Simulation summary

Formula & Case & Method & Remark & Result \\
\hline
clean Ru(0001) & one impact of a neutral 35 eV Ar atom, incident along the normal, aimed at a point 0.1 Å from the highest Ru atom, on a line that passes 0.10 Å from Ru at the top and 1.48 Å from Ru 2.0 Å below the top, slab at 0 K, depths below the host's highest atom, negative above it & r²SCAN molecular dynamics & one trajectory, not a mean & instantaneous depth of the bombarding particle 1 fs into the trajectory -4.12 Å; instantaneous depth of the bombarding particle 6 fs into the trajectory -3.47 Å; instantaneous depth of the bombarding particle 11 fs into the trajectory -2.82 Å; instantaneous depth of the bombarding particle 16 fs into the trajectory -2.17 Å; instantaneous depth of the bombarding particle 21.4 fs into the trajectory -1.53 Å; instantaneous depth of the bombarding particle 25.1 fs into the trajectory -1.29 Å \\
Si(100)-(2×1):F with one F per dimer Si atom & one impact of a neutral 75 eV Ar atom, incident along the normal, on a line that passes 1.31 Å from Si 2.5 Å below the top and 0.63 Å from Si 3.9 Å below the top, slab at 0 K, depths below the host's highest atom, negative above it & r²SCAN molecular dynamics & the slab is thin for this impact; one trajectory, not a mean & instantaneous depth of the bombarding particle 21.3 fs into the trajectory -0.09 Å; instantaneous depth of the bombarding particle 24.8 fs into the trajectory 0.56 Å; instantaneous depth of the bombarding particle 39.1 fs into the trajectory 2.82 Å; instantaneous depth of the bombarding particle 44.2 fs into the trajectory 3.10 Å; instantaneous depth of the bombarding particle 208.9 fs into the trajectory 3.70 Å; instantaneous depth of the bombarding particle 349.6 fs into the trajectory 1.92 Å \\
structurally rearranged model of a-Si3N4 with F and NH species & one impact of a neutral 5 eV H atom, incident along the normal, aimed at a point 0.1 Å from the highest Si atom, on a line that passes 0.69 Å from F 0.6 Å above the top and 0.10 Å from Si 0.8 Å below the top, slab at 0 K, depths below the host's highest atom, negative above it & r²SCAN molecular dynamics & one trajectory, not a mean; a learned potential made the glass & instantaneous depth of the bombarding particle 14.6 fs into the trajectory -0.55 Å; instantaneous depth of the bombarding particle 16.9 fs into the trajectory -0.48 Å; instantaneous depth of the bombarding particle 24.1 fs into the trajectory -0.52 Å; instantaneous depth of the bombarding particle 26.4 fs into the trajectory -0.61 Å; instantaneous depth of the bombarding particle 36.7 fs into the trajectory -1.33 Å; instantaneous depth of the bombarding particle 44.1 fs into the trajectory -1.92 Å \\
Cl-covered Si0.5Ge0.5(100)(2×1) (two Cl per dimer, one on each atom) & one impact of a neutral 15 eV Ar atom, incident along the normal, aimed at a point 0.1 Å from the middle of the widest gap between the top atoms, on a line that passes 1.85 Å from Ge 1.2 Å below the top and 0.23 Å from Ge 2.5 Å below the top, slab at 0 K, depths below the host's highest atom, negative above it & r²SCAN molecular dynamics & one trajectory, not a mean & instantaneous depth of the bombarding particle 48.1 fs into the trajectory -0.68 Å; instantaneous depth of the bombarding particle 56.2 fs into the trajectory -0.04 Å; instantaneous depth of the bombarding particle 71.6 fs into the trajectory 0.80 Å; instantaneous depth of the bombarding particle 101.1 fs into the trajectory 0.50 Å; instantaneous depth of the bombarding particle 155.1 fs into the trajectory -1.48 Å; instantaneous depth of the bombarding particle 191.1 fs into the trajectory -2.82 Å \\
fluorinated (-111)-oriented surface of monoclinic-phase HfO2 with fluorine at 18.3 atoms per square nanometre & one impact of a neutral 50 eV Ar atom, incident along the normal, aimed at a point 0.1 Å from the highest atom, which is F, on a line that passes 0.08 Å from F 1.8 Å above the top and 0.69 Å from Hf at the top, slab at 0 K, depths below the host's highest atom, negative above it & r²SCAN molecular dynamics & one trajectory, not a mean & instantaneous depth of the bombarding particle 63.2 fs into the trajectory -2.46 Å; instantaneous depth of the bombarding particle 104.9 fs into the trajectory -2.75 Å; instantaneous depth of the bombarding particle 145.1 fs into the trajectory -3.11 Å; instantaneous depth of the bombarding particle 187.1 fs into the trajectory -3.48 Å \\
bare amorphous Al2O3 & one impact of a neutral 15 eV Ar atom, incident along the normal, aimed at a point 0.1 Å from the highest atom, which is O, on a line that passes 0.10 Å from O at the top and 1.49 Å from Al 0.5 Å below the top, slab at 0 K, depths below the host's highest atom, negative above it & r²SCAN molecular dynamics & one trajectory, not a mean; a learned potential made the glass & instantaneous depth of the bombarding particle 97.1 fs into the trajectory -0.46 Å; instantaneous depth of the bombarding particle 138.9 fs into the trajectory -0.65 Å; instantaneous depth of the bombarding particle 180.9 fs into the trajectory -0.98 Å; instantaneous depth of the bombarding particle 222.9 fs into the trajectory -1.33 Å; instantaneous depth of the bombarding particle 264.9 fs into the trajectory -1.67 Å; instantaneous depth of the bombarding particle 306.9 fs into the trajectory -2.00 Å \\
initially bare TiN(100), after 5.6 exchanges per nm² of N for O & one impact of a neutral 25 eV Ar atom, incident along the normal, aimed at a point 0.1 Å from the highest Ti atom, on a line that passes 0.10 Å from Ti 0.2 Å below the top and 1.94 Å from N at the top, slab at 0 K, depths below the host's highest atom, negative above it & r²SCAN molecular dynamics & one trajectory, not a mean & instantaneous depth of the bombarding particle 44.9 fs into the trajectory -1.32 Å; instantaneous depth of the bombarding particle 63.5 fs into the trajectory -1.97 Å; instantaneous depth of the bombarding particle 81.6 fs into the trajectory -2.64 Å; instantaneous depth of the bombarding particle 98.6 fs into the trajectory -3.28 Å; instantaneous depth of the bombarding particle 114.1 fs into the trajectory -3.86 Å; instantaneous depth of the bombarding particle 130.9 fs into the trajectory -4.49 Å \\
clean Mo(110) & one impact of a neutral 25 eV Cl atom, incident along the normal, aimed at a point 0.1 Å from the highest Mo atom, on a line that passes 0.10 Å from Mo at the top and 1.47 Å from Mo 2.1 Å below the top, slab at 0 K, depths below the host's highest atom, negative above it & r²SCAN molecular dynamics & one trajectory, not a mean & instantaneous depth of the bombarding particle 38.1 fs into the trajectory -2.28 Å \\